Q: What does r2SCAN+rVV10 with HSE06 band edges give for the R-3 MgPSe3 (0001)/I-42d CuGaSe2 (101) interface?
A: The valence-band edge of the film above that of the substrate is -0.915 eV and the conduction-band edge of the film above that of the substrate is 0.723 eV.

Task: estimate the r2SCAN+rVV10 with HSE06 band edges result for Pm-3m KMgF3(100) on Pm-3m BaSnO3(100).
Answer: valence-band edge of the film above that of the substrate -3.55 eV and conduction-band edge of the film above that of the substrate 3.66 eV

Task: estimate the r2SCAN+rVV10 with HSE06 band edges result for the P4/nmm SrHCl (001)/P4_2/mnm GeO2 (100) interface.
Answer: valence-band edge of the film above that of the substrate 2.71 eV and conduction-band edge of the film above that of the substrate 4.00 eV

Task: estimate the r2SCAN+rVV10 with HSE06 band edges result for the I4/mmm RbAgO (110)/C2/c Ta2O5 (100) interface, fit 2.
Answer: valence-band edge of the film above that of the substrate 0.343 eV and conduction-band edge of the film above that of the substrate -1.46 eV

Q: What does r2SCAN+rVV10 with HSE06 band edges give for the R-3c Al2O3 (0001)/F-43m GaAs (111)A interface, fit 2?
A: The valence-band edge of the film above that of the substrate is -4.23 eV and the conduction-band edge of the film above that of the substrate is 2.66 eV.
Measurements on the interface of GaAs with Al2O3 find a valence band offset of 3.67 eV (GaAs's edge is the higher, film, HR-XPS core-level) and a conduction band offset of 2.09 eV (Al2O3's edge is the higher, (100) face, ALD film on S-passivated n-GaAs, XPS and energy loss).

Q: What does r2SCAN+rVV10 with HSE06 band edges give for the R-3 YI3 (0001)/P6_3/mmc LaSeF (0001) interface?
A: The valence-band edge of the film above that of the substrate is -2.24 eV and the conduction-band edge of the film above that of the substrate is -1.31 eV.

Q: What does r2SCAN+rVV10 with HSE06 band edges give for the P-3m1 Rb2PtC2 (10-10)/R3m Sb2TeSe2 (0001) interface?
A: The valence-band edge of the film above that of the substrate is 0.950 eV and the conduction-band edge of the film above that of the substrate is 1.93 eV.

Q: What does r2SCAN+rVV10 with HSE06 band edges give for I-42m Cu2CdSiTe4(001) on P4/nmm Bi2OS2(001)?
A: The valence-band edge of the film above that of the substrate is 1.10 eV and the conduction-band edge of the film above that of the substrate is 1.30 eV.

Q: What does r2SCAN+rVV10 with HSE06 band edges give for the F-43m GaP (110)/I4/mmm Sr2TiO4 (001) interface, fit 2?
A: The valence-band edge of the film above that of the substrate is 1.50 eV and the conduction-band edge of the film above that of the substrate is 0.174 eV.

Q: What does r2SCAN+rVV10 with HSE06 band edges give for the P4/nmm LaCuOS (001)/I4mm BaSrTi2O6 (110) [perovskite (100)] interface?
A: The valence-band edge of the film above that of the substrate is 1.94 eV and the conduction-band edge of the film above that of the substrate is 1.49 eV.

Task: estimate the r2SCAN+rVV10 with HSE06 band edges result for the P4/nmm NaMgAs (101)/I4/mmm Pr2O2Te (103) interface, fit 2 (remark: 4f levels left out).
Answer: valence-band edge of the film above that of the substrate 0.477 eV and conduction-band edge of the film above that of the substrate -0.0145 eV

Q: What does r2SCAN+rVV10 with HSE06 band edges give for the Fm-3m GeTe (110)/Pm-3m BaSnO3 (110) interface, fit 2?
A: The valence-band edge of the film above that of the substrate is 3.16 eV and the conduction-band edge of the film above that of the substrate is 0.854 eV.